When AuFRaS (space group P4/nmm) is calculated with hybrid DFT (HSE06), the volume per atom is 22.2 Å^3/atom.
We ran HSEsol on Pd2W (space group Immm) and found that its bulk modulus K is 289 GPa.
We ran DFT (r2SCAN) on As2Mn (space group Pnnm) and found that its DOS within ~0.2 eV of EF is 0.294 states/eV per atom, its near-EF spin polarization is -84.88 % and its largest local spin magnetic moment μ_spin is 1.198 Bohr magnetons.
When Ga2InLuN4 (space group I-4) is calculated with r²SCAN+D3(BJ)-ATM, the calculated electronic band gap is 1.87 eV.
When Ga3In3P4Sb2 (space group Cm) is calculated with DFT-PBEsol, the ΔEf is -0.17 eV atom⁻¹.
When Ba2LaZrO6 (space group C2/m) (-0.8% uniaxial strain along [010]) is calculated with MACE-MPA-0 (machine-learned potential), the volume per atom is 17.3 Å^3/atom.
We ran hybrid DFT (HSE06) on TiTa2CN2 (space group P3m1) (on the lattice of TiW2CN2) and found that its magnetic moment per atom is 0.05 μB per atom.
When PtS2Se2Sn (space group P-3m1) (+2% biaxial strain in the (0001) plane, other dimensions held) is calculated with HSE06+D3(BJ), the calculated direct band gap is 1.444 eV, the strain energy is 10.81 meV per atom and the mean in-plane normal stress in the tension-positive convention is 3.987 GPa.
When AlAsGaN (space group Pmc21) is calculated with PET-OMAD-S (machine-learned potential), the bulk modulus K is 109 GPa.
When AlGa3NP3 (space group R3m) is calculated with DFT (r2SCAN), the volume per atom is 17.7 Å^3/atom.
When Co4Fe6NiPt (space group C2/m) is calculated with PET-OMat-S (machine-learned potential), the ΔEf is -0.03 eV atom⁻¹.
When Co2RhTi (space group I4/mmm) (at 4.5 GPa) is calculated with hybrid DFT (HSE06), the volume per atom is 11.8 Å^3/atom.